Relaxed structures from a DFT study of interstitial Ge near the interface of HfO2/SiO2 on Si0.75Ge0.25(001) strained to Si

They can include metastable forms and reference structures, such as a clean host or a free molecule. Learned potentials proposed many of the starting structures, and made any amorphous part.

A periodic cell (Ge23H4Hf33O130Si100, charge -2), relaxed in HSE06:
290
Lattice="10.8885 0 0 0 10.8885 0 1.0626 -0.3853 38.1647" pbc="T T T"
O 2.921 2.604 0.031
O 8.319 8.093 0.136
Si 4.048 3.77 0.232
Si 9.481 9.226 0.242
Si 1.602 1.673 0.3
Si 8.871 3.519 0.328
Si 2.054 7.063 0.299
Si 7.185 6.971 0.43
Si 4.085 9.427 0.374
Si 7.434 1.71 0.502
Si 0.257 8.075 1.5
Ge 2.787 0.038 1.629
Si 8.511 0.001 1.637
Si 5.661 2.722 1.643
Ge 0.065 2.844 1.614
Si 3.048 5.435 1.611
Ge 8.232 5.316 1.726
Ge 5.59 8.167 1.679
Si 9.811 6.697 2.933
Si 4.29 1.337 2.995
Ge 1.587 4.12 3.019
Si 1.491 9.463 3.005
Ge 7.054 9.57 3.008
Si 9.78 1.332 3.089
Si 4.314 6.743 3.105
Si 6.89 4.033 3.157
Si 5.629 -0.005 4.392
Ge 2.952 2.686 4.433
Si 8.351 2.68 4.403
Si 0.214 5.441 4.427
Si 2.905 8.144 4.374
Ge 8.434 8.088 4.353
Si 0.234 10.837 4.443
Si 5.636 5.432 4.522
Si 6.994 1.34 5.744
Si 1.581 1.304 5.816
Si 9.741 4.045 5.774
Si 4.276 4.069 5.823
Si 1.558 6.8 5.751
Si 7.049 6.776 5.824
Si 4.291 9.494 5.765
Si 9.755 9.49 5.759
Ge 8.357 -0.04 7.126
Si 2.969 -0.011 7.162
Si 0.21 2.687 7.154
Ge 5.639 2.683 7.157
Ge 2.901 5.445 7.17
Si 8.419 5.423 7.17
Si 5.666 8.148 7.164
Ge 11.073 8.114 7.158
Si 9.743 1.321 8.522
Si 1.543 4.059 8.549
Si 4.326 6.776 8.548
Ge 1.582 9.519 8.546
Si 4.3 1.326 8.581
Ge 7.023 4.08 8.56
Si 9.73 6.757 8.594
Si 7.014 9.496 8.559
Si 5.697 -0.011 9.927
Si 11.044 -0.04 9.904
Si 2.959 2.752 9.894
Si 5.64 5.429 9.94
Si 11.101 5.409 9.945
Si 8.368 8.143 9.933
Ge 8.378 2.65 9.957
Ge 2.976 8.13 9.961
Si 1.559 1.357 11.123
Si 4.318 4.074 11.349
Si 9.714 4.078 11.283
Si 1.571 6.759 11.327
Si 6.99 6.793 11.273
Si 4.383 9.527 11.285
Si 9.704 9.506 11.34
Si 7.011 1.296 11.395
Ge 2.966 0.073 12.504
Ge 11.066 2.619 12.542
Ge 8.34 5.445 12.678
Si 2.994 5.497 12.701
Si 11.103 8.142 12.671
Ge 5.694 8.156 12.743
Si 8.35 -0.066 12.792
Si 5.667 2.693 12.754
Ge 1.577 4.036 13.878
Si 1.65 9.559 13.871
Si 4.297 1.296 14.073
Si 9.773 1.281 14.066
Si 6.991 4.073 14.143
Si 9.748 6.814 14.068
Si 4.248 6.879 14.186
Ge 7.048 9.486 14.345
Si 2.649 2.466 15.225
Si 10.92 5.175 15.211
Si 0.558 0.149 15.287
Si 8.714 2.945 15.301
Si 3.268 8.741 15.342
Si 5.861 5.729 15.435
Si 5.063 10.377 15.381
Si 8.261 7.798 15.616
O 1.578 1.343 15.743
O 9.821 4.068 15.792
O 7.082 6.71 15.907
H 0.781 5.781 16.332
O 3.064 3.265 16.584
O 8.162 2.2 16.656
O 11.204 10.229 16.706
H 5.294 -0.088 16.795
O 2.497 8.641 16.832
O 5.14 5.365 16.861
O 8.912 8.055 17.118
Si 1.294 9.353 17.67
Si 2.595 3.368 18.117
O 6.479 3.53 18.108
Si 7.871 2.709 18.153
O 1.078 3.973 18.25
O 10.048 5.909 18.184
Si 5.318 4.638 18.274
Si 9.803 7.5 18.354
O 11.237 8.244 18.379
O 9.233 3.466 18.65
O 2.67 1.902 18.769
O 3.829 4.207 18.787
Si 10.51 4.483 18.809
O 1.963 10.257 18.843
O 7.494 1.479 19.11
O 5.932 5.578 19.449
Si 2.05 0.747 19.686
O 9.032 7.761 19.791
O 11.431 1.25 20.053
O 6.652 10.084 20.147
Si 7.523 0.553 20.413
O 10.715 4.714 20.386
O 9.109 0.254 20.649
O 2.902 0.582 21.044
Si 6.369 5.205 20.963
Si 10.379 1.036 21.23
O 7.808 4.551 21.255
Si 9.195 8.002 21.384
Hf 5.982 8.811 21.471
O 5.261 4.188 21.605
O 6.364 6.677 21.662
O 7.044 1.235 21.789
O 3.23 5.787 21.84
O 10.348 8.962 21.794
Hf 9.701 4.476 21.991
O 4.131 8.252 22.018
O 10.025 2.425 22.065
O 9.31 6.588 22.23
O 7.846 8.569 22.199
O 2.839 3.172 22.339
O 1.542 7.726 22.331
Si 3.87 4.397 22.362
O 11.04 0.297 22.513
Si 3.006 7.219 22.538
O 5.396 10.284 22.744
Hf 3.123 1.058 22.947
O 11.263 4.826 23.316
Hf 0.687 9.261 23.309
Hf 7.571 6.661 23.486
O 2.586 9.978 23.458
Hf 6.565 0.879 23.683
O 4.879 1.967 23.733
O 1.574 1.845 23.89
O 3.825 4.632 24.015
O 6.458 5.042 23.985
Hf 10.426 1.568 24.127
O 8.842 4.894 24.113
O 8.394 2.01 24.161
O 3.347 7.248 24.209
O 5.87 7.645 24.193
Hf 1.829 3.856 24.348
Hf 4.434 9.232 24.307
O 11.451 7.859 24.839
Hf 10.413 6.062 24.897
O 8.717 7.471 24.942
O 10.625 10.635 24.904
O 6.217 10.19 25.053
O 3.708 0.359 25.228
Hf 7.484 3.638 25.178
Hf 5.031 5.952 25.151
O 10.993 3.091 25.425
O 1.366 5.516 25.618
O 6.563 1.712 25.683
Hf 4.525 2.219 25.871
O 2.704 3.035 26.057
O 5.572 4.039 26.082
Hf 2.149 7.346 26.188
O 3.7 8.807 26.201
O 6.683 6.311 26.485
O 3.744 6.054 26.666
O 8.597 9.797 26.689
O 9.778 6.037 26.767
Hf 6.818 -0.197 26.918
Hf 8.297 7.614 26.95
O 1.447 0.801 27.008
O 1.278 9.153 27.046
Hf 10.516 10.457 26.968
O 7.974 3.796 27.065
Hf 3.007 10.502 27.096
O 9.912 1.484 27.206
Hf 0.927 2.737 27.342
O 4.688 0.931 27.502
O 6.471 8.88 27.717
Hf 6.506 4.961 28.062
O 1.953 6.943 28.235
O 9.97 7.972 28.183
O 7.252 1.186 28.34
O 10.375 3.954 28.349
O 2.228 3.82 28.48
Hf 8.865 2.538 28.554
O 4.902 3.737 28.617
Hf 3.381 5.491 28.664
O 8.016 6.221 28.694
Hf 9.947 5.89 28.927
O 5.207 6.45 29.003
O 10.614 10.363 29.03
O 2.762 9.793 29.06
Hf 0.828 8.546 29.155
Hf 5.587 1.928 29.375
O 0.896 1.907 29.49
Hf 5.73 8.398 29.544
O 7.292 3.513 29.563
O 5.403 10.572 29.833
O 3.704 1.578 30.023
O 11.067 6.963 30.265
O 9.264 1.919 30.428
Hf 2.316 3.008 30.377
O 2.877 5.127 30.532
O 7.348 8.236 30.502
Hf 3.604 10.465 30.724
Hf 10.88 0.517 30.754
O 9.523 4.714 30.874
O 4.383 8.56 31.039
O 11.748 9.39 31.051
O 5.823 2.563 31.384
Hf 7.907 3.281 31.584
O 1.911 0.901 31.742
O 1.011 3.724 31.819
Si 10.531 4.537 32.12
Si 7.684 8.424 32.072
O 3.476 3.419 32.231
O 7.037 4.968 32.229
O 9.143 7.865 32.325
Hf 11.135 7.899 32.328
O 9.843 0.103 32.41
O 2.367 7.245 32.39
O 7.433 9.968 32.432
Hf 2.483 5.219 32.626
O 7.767 1.697 32.734
Si 4.804 2.625 32.669
O 11.2 5.842 32.78
O 4.227 1.116 32.914
O 6.47 7.622 32.88
O 3.139 9.89 32.852
Si 8.374 0.252 33.063
O 4.693 5.996 33.079
Hf 4.024 8.009 33.088
Si 2.69 0.541 33.176
O 9.641 3.631 33.168
Si 6.338 5.977 33.245
O 5.444 3.295 33.999
O 11.153 8.719 34.112
O 1.896 0.919 34.463
O 2.444 5.269 34.562
O 8.232 0.044 34.671
O 7.134 5.9 34.656
Si 9.853 3.396 34.864
O 3.408 7.71 34.928
O 11.32 2.774 35.11
O 8.616 2.501 35.342
O 3.504 2.499 35.419
O 9.536 4.884 35.394
O 9.264 7.437 35.401
Si 5.095 2.741 35.534
O 6.123 1.467 35.614
Si 8.438 6.062 35.634
Si 2.484 6.527 35.578
Si 10.745 8.129 35.558
Si 7.732 1.187 35.709
Si 1.904 2.071 35.722
O 11.857 7 35.882
H 1.84 3.377 36.779
O 5.475 3.705 36.792
O 10.795 9.182 36.804
O 1.956 1.014 36.994
O 3.036 5.973 36.98
O 7.818 6.01 37.12
O 8.053 0.704 37.197
H 5.809 9.638 37.348
Ge 11.924 4.338 37.98
O 4.045 7.953 38.035

A periodic cell (Ge45H8Hf66O260Si200, charge +2), relaxed in HSE06:
579
Lattice="10.8885 10.8885 0 -10.8885 10.8885 0 1.0626 -0.3853 38.1647" pbc="T T T"
O 2.842 13.649 0.108
O -8.066 13.695 0.146
O -2.519 8.114 0.181
Si -1.401 9.297 0.198
Si -6.822 14.751 0.228
Si 4.028 14.758 0.218
O -2.569 19.013 0.157
Si -1.397 20.131 0.196
Si 1.633 1.724 0.322
Si 2.078 7.129 0.26
Si -6.815 9.383 0.265
Si 4.127 9.444 0.301
Si 1.591 12.636 0.329
Si 1.998 17.94 0.282
Si -3.685 7.022 0.389
Si -3.677 17.859 0.401
Si -1.846 3.448 0.524
Si 7.392 12.57 0.539
Si -3.384 12.694 0.484
Si -1.743 14.458 0.493
Ge -0.014 5.261 1.079
Si 0.298 8.212 1.5
Si 0.252 19.013 1.505
Si 3.101 5.534 1.632
Ge -5.304 8.188 1.643
Ge 5.605 8.18 1.64
Ge -8.047 10.929 1.557
Si -2.37 10.951 1.643
Ge 2.838 10.964 1.555
Si -5.198 13.669 1.621
Si 5.637 13.665 1.633
Si 3.055 16.39 1.642
Si 8.509 10.881 1.659
Ge -2.58 16.271 1.742
Ge 0.073 2.654 1.809
Ge -2.647 5.388 1.761
Ge 0.065 13.646 1.77
Si -6.569 12.249 2.926
Si -1.052 6.859 3.006
Si -9.373 9.513 2.971
Ge -3.879 9.635 2.962
Si 1.554 9.557 3.009
Ge 7.015 9.585 3.017
Si 4.283 12.262 2.975
Ge 1.549 15.1 3.007
Si -1.071 17.666 2.963
Ge 1.617 4.216 3.065
Si -6.559 6.797 3.105
Si 4.347 6.825 3.133
Si -3.969 14.985 3.145
Si -1.184 1.25 3.229
Si -1.119 12.187 3.182
Si 6.898 14.93 3.18
Si -7.977 8.197 4.374
Ge -2.535 8.193 4.389
Si 2.925 8.213 4.394
Si -5.275 10.931 4.394
Si 5.612 10.929 4.394
Ge -7.91 13.557 4.407
Si -2.541 13.605 4.433
Ge 2.92 13.628 4.376
Si 0.196 16.392 4.448
Ge -2.472 19.021 4.368
Si -2.552 2.704 4.475
Si -5.249 5.475 4.522
Si 0.205 5.522 4.471
Si -10.627 10.822 4.483
Si 0.259 10.858 4.487
Si -5.234 16.361 4.523
Si -1.158 4.097 5.801
Si 4.265 4.117 5.799
Si -3.86 6.814 5.845
Si 7.041 6.823 5.842
Si 1.583 6.872 5.778
Si -6.608 9.544 5.772
Si -1.131 9.523 5.787
Si 4.291 9.555 5.795
Si -9.317 12.236 5.828
Si 6.962 12.244 5.788
Si -3.909 12.261 5.757
Si 1.586 12.26 5.827
Si -1.157 14.983 5.79
Si 4.255 14.989 5.796
Si 1.565 17.74 5.756
Si -1.149 20.393 5.789
Ge -2.537 10.89 7.143
Si 0.21 2.733 7.177
Si -2.483 5.471 7.194
Ge 2.903 5.478 7.18
Ge 0.181 8.148 7.193
Si -5.239 8.198 7.177
Si 5.661 8.194 7.18
Si -7.923 10.918 7.183
Si 2.962 10.933 7.185
Ge 8.359 10.881 7.152
Ge -5.275 13.601 7.156
Si 0.204 13.624 7.173
Ge 5.605 13.61 7.167
Si -2.482 16.353 7.186
Ge 2.903 16.371 7.168
Ge 0.187 19.03 7.185
Si -1.156 1.367 8.534
Si -6.573 6.815 8.549
Si -1.152 12.255 8.53
Ge -3.894 4.117 8.561
Si 1.54 4.104 8.564
Si -1.166 6.797 8.615
Si 4.321 6.819 8.553
Si -3.882 9.534 8.567
Si 7.007 9.532 8.576
Ge -9.324 9.564 8.56
Ge 1.569 9.571 8.562
Si -6.6 12.257 8.594
Si 4.287 12.259 8.604
Ge -3.895 15.008 8.556
Si 1.54 14.994 8.556
Si -1.167 17.683 8.607
Si 2.946 2.79 9.91
Si -5.201 10.913 9.941
Si 0.14 10.893 9.922
Si 5.689 10.915 9.945
Si 11.032 10.893 9.921
Si 2.941 13.684 9.911
Si 0.204 5.444 9.964
Si -5.263 5.472 9.957
Si 5.625 5.468 9.957
Ge -7.923 8.17 9.966
Si -2.533 8.184 9.952
Ge 2.964 8.17 9.967
Si 8.36 8.18 9.952
Ge -2.534 13.579 9.959
Ge 8.358 13.582 9.964
Si 0.205 16.333 9.958
Si 1.549 1.394 11.136
Si 1.548 12.284 11.135
Si -1.189 4.111 11.295
Si -3.909 6.831 11.29
Si 1.56 6.804 11.336
Si 6.981 6.83 11.289
Si -6.513 9.555 11.293
Si 4.375 9.556 11.295
Si -1.189 14.998 11.288
Si 1.558 17.692 11.334
Si 4.303 4.112 11.365
Si -1.199 9.544 11.358
Si 9.691 9.544 11.358
Si -3.893 12.226 11.405
Si 6.997 12.227 11.408
Si 4.303 15.002 11.364
Ge -7.933 10.991 12.508
Ge 2.954 10.992 12.507
Ge 0.168 2.653 12.552
Ge 0.164 13.542 12.55
Ge -2.564 5.475 12.695
Si 2.974 5.534 12.712
Si 0.201 8.178 12.684
Ge -2.563 16.361 12.692
Si 2.974 16.424 12.711
Si 0.203 19.067 12.684
Ge -5.204 8.189 12.759
Ge 5.685 8.188 12.757
Si -2.558 10.859 12.807
Si 8.333 10.859 12.808
Si -5.234 13.618 12.768
Si 5.655 13.62 12.768
Ge 1.56 4.073 13.886
Si -9.248 9.59 13.871
Si 1.64 9.591 13.87
Ge 1.559 14.962 13.883
Si -1.154 6.848 14.075
Si -6.608 12.217 14.075
Si -1.125 12.2 14.066
Si 4.28 12.218 14.074
Si 9.765 12.2 14.067
Si -1.154 17.736 14.072
Si -6.657 6.915 14.19
Si 4.232 6.915 14.19
Si -3.912 14.991 14.158
Si 6.976 14.991 14.159
Ge -3.857 9.519 14.357
Ge 7.032 9.518 14.357
Si 2.633 2.498 15.235
Si 0.016 5.207 15.227
Si 2.631 13.387 15.234
Si 0.016 16.096 15.226
Si 0.544 0.17 15.298
Si -2.189 2.962 15.316
Si 3.251 8.771 15.35
Si 0.542 11.058 15.297
Si -2.19 13.85 15.318
Si -7.637 8.771 15.351
Si -5.839 10.42 15.395
Si 5.05 10.42 15.394
Si -5.052 5.756 15.454
Si 5.836 5.755 15.454
Si -2.638 7.825 15.636
Si 8.251 7.824 15.635
O 1.557 1.374 15.724
O 1.555 12.263 15.723
O -1.087 4.097 15.772
O -1.086 14.986 15.772
O -3.826 6.743 15.88
O 7.063 6.742 15.879
H 0.779 5.815 16.335
H 0.778 16.704 16.334
O 3.054 3.295 16.577
O -2.729 13.081 16.649
O 8.158 13.082 16.648
O 3.052 14.185 16.575
O 0.302 10.237 16.694
O 0.303 21.125 16.695
O 2.472 8.647 16.814
H -5.595 10.851 16.8
H 5.293 10.85 16.799
O 2.472 19.535 16.815
O 5.117 5.399 16.867
O 5.118 16.286 16.867
O -1.989 8.066 17.122
O -1.988 18.954 17.121
Si 1.275 9.36 17.675
Si 1.276 20.248 17.676
O -4.423 14.427 18.041
O 6.465 14.425 18.044
Si 2.582 3.378 18.122
Si 2.581 14.267 18.121
O 1.063 3.979 18.226
O -0.848 5.909 18.158
Si -3.036 13.6 18.154
Si 7.853 13.6 18.152
O 1.062 14.869 18.227
O -0.849 16.798 18.159
Si 5.31 4.641 18.274
Si 5.31 15.529 18.275
Si -1.098 7.494 18.364
O 0.332 8.247 18.367
Si -1.098 18.383 18.364
O 0.332 19.136 18.368
O -1.67 3.471 18.625
O -1.671 14.36 18.625
O -8.225 12.79 18.74
O 2.662 12.79 18.738
O 3.821 4.214 18.78
Si -0.392 4.485 18.804
O -8.925 10.265 18.821
O 1.962 10.265 18.821
O 3.82 15.101 18.78
Si -0.393 15.374 18.805
O -3.432 12.384 19.111
O 7.46 12.38 19.108
O -4.946 5.561 19.444
O 5.943 5.562 19.444
Si -8.834 11.64 19.677
Si 2.053 11.641 19.676
O -1.873 7.739 19.789
O -1.873 18.629 19.79
O 0.549 1.252 20.039
O 0.548 12.142 20.039
O -4.235 10.071 20.125
O 6.656 10.069 20.122
O -0.181 4.713 20.374
Si -3.369 11.43 20.402
Si 7.522 11.428 20.399
O -0.181 15.602 20.375
O -1.777 11.139 20.599
O 9.114 11.137 20.599
Si -4.517 5.182 20.962
O -7.972 11.461 21.021
O 2.915 11.462 21.02
Si -4.517 16.07 20.962
Si -0.511 1.02 21.209
O -3.078 4.528 21.242
Si -0.512 11.909 21.209
O -3.078 15.416 21.241
Si -1.7 7.98 21.387
Hf 5.987 8.792 21.448
Si -1.701 18.869 21.387
Hf -4.902 8.793 21.451
O -5.624 15.047 21.59
O 5.264 15.047 21.59
O -4.525 6.654 21.66
O 6.363 6.654 21.66
O 3.236 5.758 21.827
O -0.54 8.94 21.77
O -3.833 12.094 21.789
O 7.057 12.094 21.785
O 3.236 16.647 21.828
O -0.542 19.829 21.774
Hf -1.19 4.454 21.986
O -6.743 8.226 22.043
O 4.146 8.225 22.046
Hf -1.19 15.343 21.986
O -0.867 2.404 22.05
O -0.868 13.293 22.051
O -1.582 6.567 22.23
O -3.048 8.551 22.196
O 7.839 8.552 22.195
O -1.584 17.455 22.229
O 2.841 3.145 22.326
O 1.549 7.704 22.307
O 2.84 14.035 22.326
O 1.549 18.594 22.307
Si 3.875 4.367 22.351
Si 3.874 15.256 22.351
O 0.145 0.273 22.489
Si 3.007 7.186 22.53
O 0.144 11.162 22.489
Si 3.007 18.076 22.53
O -5.483 10.253 22.733
O 5.405 10.254 22.728
Hf -7.764 11.922 22.931
Hf 3.124 11.922 22.931
O 0.377 4.801 23.305
Hf 0.691 9.233 23.285
O 0.376 15.691 23.305
Hf 0.691 20.122 23.287
O -8.301 9.958 23.441
O 2.586 9.957 23.439
Hf -3.325 6.629 23.483
Hf -3.326 17.516 23.483
Hf -4.321 11.732 23.679
Hf 6.567 11.733 23.674
O -6.01 12.82 23.73
O 4.88 12.822 23.726
O 1.574 1.818 23.877
O 1.573 12.707 23.876
O 3.829 4.596 24.006
O -4.431 5.003 23.985
O 3.83 15.484 24.006
O -4.432 15.891 23.986
Hf -0.463 1.54 24.102
O -2.046 4.859 24.102
Hf -0.464 12.429 24.102
O -2.047 15.747 24.102
O 3.337 7.205 24.203
O -5.02 7.601 24.206
O 5.868 7.6 24.207
O -2.495 12.869 24.158
O 8.395 12.868 24.157
O 3.337 18.095 24.203
Hf 1.832 3.828 24.33
Hf -6.454 9.188 24.281
Hf 4.435 9.187 24.277
Hf 1.831 14.716 24.329
O 0.562 7.825 24.816
O 0.562 18.714 24.818
Hf -0.475 6.029 24.881
O -2.173 7.433 24.939
O -0.259 10.609 24.889
O 10.633 10.611 24.891
Hf -0.475 16.918 24.882
O -2.173 18.323 24.937
O -4.681 10.15 25.05
O 6.209 10.15 25.044
Hf 5.028 5.912 25.148
Hf 5.029 16.801 25.147
O -7.189 11.218 25.229
O 3.701 11.219 25.222
Hf -3.401 14.491 25.173
Hf 7.488 14.491 25.171
O 0.104 3.061 25.414
O 0.103 13.95 25.412
O 1.363 5.48 25.611
O 1.363 16.368 25.611
O -4.327 12.561 25.684
O 6.562 12.561 25.68
Hf -6.364 13.074 25.861
Hf 4.524 13.076 25.857
O 2.7 3.005 26.049
O 2.7 13.893 26.047
O -5.316 14.892 26.095
O 5.574 14.892 26.093
Hf 2.143 7.312 26.163
O -7.191 8.769 26.181
O 3.696 8.77 26.178
Hf 2.144 18.2 26.164
O -4.202 6.264 26.489
O 6.687 6.262 26.488
O 3.741 6.021 26.668
O -2.288 9.759 26.674
O 8.602 9.761 26.673
O 3.742 16.91 26.667
O -1.113 5.989 26.761
O -1.115 16.878 26.76
Hf -2.599 7.574 26.934
Hf 8.291 7.573 26.933
Hf -0.37 10.424 26.939
Hf 10.52 10.422 26.941
Hf -4.069 10.636 26.907
Hf 6.821 10.639 26.9
O 1.448 0.769 27.023
O 1.269 9.115 27.027
O 1.446 11.658 27.015
O 1.271 20.004 27.029
O -2.914 3.745 27.069
Hf -7.876 10.466 27.064
Hf 3.01 10.468 27.058
O -2.915 14.634 27.07
O -0.967 1.45 27.2
O -0.97 12.34 27.198
Hf 0.926 2.707 27.307
Hf 0.925 13.596 27.307
O -6.21 11.787 27.509
O 4.677 11.788 27.503
O -4.388 8.816 27.721
O 6.497 8.817 27.71
Hf -4.39 4.912 28.051
Hf -4.39 15.8 28.052
O 1.922 6.889 28.223
O -0.923 7.923 28.177
O 1.924 17.778 28.223
O -0.922 18.813 28.174
O -3.639 12.018 28.339
O 7.249 12.019 28.334
O -0.514 3.904 28.363
O -0.514 14.794 28.36
O 2.229 3.775 28.48
Hf -2.027 13.379 28.532
Hf 8.861 13.377 28.531
O 2.229 14.665 28.477
Hf 3.365 5.461 28.644
O -5.994 14.564 28.633
O 4.895 14.564 28.631
Hf 3.366 16.35 28.644
O -2.871 6.16 28.705
O -2.873 17.052 28.704
Hf -0.939 5.852 28.891
Hf -0.941 16.74 28.893
O -5.683 6.391 29.005
O 5.204 6.392 29.003
O -8.126 9.701 29.029
O 2.76 9.706 29.021
O -0.277 10.319 29.024
O 10.612 10.319 29.026
Hf 0.822 8.504 29.124
Hf 0.822 19.391 29.127
Hf 5.583 12.761 29.346
Hf -5.306 12.761 29.351
O 0.909 1.859 29.53
Hf -5.124 8.324 29.547
Hf 5.765 8.328 29.534
O 0.91 12.747 29.521
O -3.605 14.34 29.567
O 7.284 14.341 29.566
O -5.498 10.469 29.804
O 5.39 10.473 29.797
O -7.166 12.384 30.067
O 3.722 12.387 30.059
O 0.161 6.931 30.274
O 0.161 17.82 30.273
Hf 2.348 2.959 30.358
O -1.636 12.745 30.427
O 9.247 12.741 30.426
Hf 2.347 13.849 30.353
O 2.88 5.099 30.536
O -3.513 8.204 30.537
O 7.375 8.218 30.527
O 2.88 15.989 30.533
Hf -7.292 10.351 30.674
Hf 3.594 10.358 30.665
Hf -0.007 11.365 30.732
Hf 10.88 11.362 30.735
O -1.355 4.619 30.936
O -1.357 15.517 30.92
O 4.406 8.472 31.044
O 0.903 9.349 31.036
O 0.9 20.237 31.04
O -6.478 8.47 31.062
O -5.037 13.361 31.406
O 5.852 13.361 31.404
Hf -2.968 14.111 31.547
Hf 7.917 14.111 31.543
O 1.94 0.832 31.769
O 1.066 3.672 31.835
O 1.94 11.727 31.76
O 1.06 14.563 31.823
Si -0.305 4.475 32.14
Si -3.176 8.403 32.099
Si 7.708 8.408 32.09
Si -0.311 15.368 32.126
O 3.511 3.381 32.221
O 3.509 14.27 32.216
O -3.819 15.795 32.246
O -3.815 4.905 32.25
Hf 0.27 7.848 32.277
Hf 0.264 18.739 32.282
O 2.397 7.203 32.41
O -1.717 7.847 32.371
O -1.01 10.972 32.437
O 9.877 10.975 32.441
O 2.393 18.091 32.421
O -1.725 18.735 32.363
O -3.429 9.946 32.483
O 7.457 9.95 32.482
Hf 2.516 5.179 32.602
Hf 2.507 16.064 32.602
Si -6.062 13.475 32.667
Si 4.824 13.477 32.665
O 0.35 5.798 32.779
O 3.218 9.834 32.849
O -3.071 12.59 32.809
O 7.82 12.597 32.817
O 0.345 16.687 32.772
O -4.375 7.58 32.922
O 6.502 7.583 32.904
O -7.672 9.83 32.869
O 4.73 5.944 33.102
Hf -6.834 7.941 33.111
Hf 4.065 7.95 33.084
Si -2.477 11.126 33.08
Si 8.409 11.129 33.082
Si -8.147 11.35 33.15
Si 2.741 11.353 33.142
O -6.645 12.007 33.066
O 4.244 12.008 33.06
O 4.737 16.832 33.11
Si -4.506 5.932 33.246
Si 6.378 5.934 33.241
O -1.108 14.457 33.245
O -1.096 3.567 33.268
O -5.464 14.19 34.011
O 5.424 14.19 34.009
O 0.323 8.679 34.095
O 0.303 19.582 34.092
O 1.92 0.775 34.473
O 1.92 11.658 34.464
O 2.441 5.204 34.58
O 2.435 16.073 34.572
O -3.687 5.828 34.664
O -2.619 10.937 34.709
O 8.262 10.936 34.71
O -3.703 16.729 34.66
Si -0.899 3.407 34.909
Si -0.903 14.305 34.893
O 3.426 7.633 34.961
O 3.421 18.486 34.982
O 0.627 2.874 35.29
O 0.62 13.757 35.254
O -1.603 7.435 35.428
O -2.083 13.37 35.446
O -1.263 15.776 35.446
O -1.622 18.334 35.421
O 3.493 2.515 35.527
O -1.254 4.874 35.483
Si -0.109 8.115 35.522
O 3.484 13.406 35.511
O 8.817 13.355 35.476
Si -5.771 13.661 35.527
Si 5.105 13.667 35.526
Si -0.125 19.002 35.516
Si 1.963 1.938 35.597
Si -2.391 6.039 35.616
Si 2.468 6.468 35.571
Si 1.953 12.826 35.589
Si -2.403 16.932 35.615
Si 2.444 17.323 35.585
Si -3.076 12.11 35.709
Si 7.8 12.105 35.712
O -4.687 12.441 35.674
O 6.197 12.45 35.676
O 0.965 6.978 35.934
O 0.944 17.856 35.901
O -0.077 9.2 36.775
O -5.444 14.647 36.796
O 5.439 14.656 36.791
O -0.073 20.076 36.779
O 2.922 5.914 37.048
O 1.872 1.245 37.069
O -3.013 5.988 37.125
O 1.865 12.124 37.052
O 2.851 16.743 37.062
O -3.027 16.863 37.119
H -5.102 9.574 37.227
O -2.779 11.644 37.225
O 8.08 11.614 37.23
H 5.862 9.657 37.287
H -0.178 14.524 37.35
H -0.28 3.5 37.369
O 4.085 7.97 37.949
O -6.87 7.905 37.985
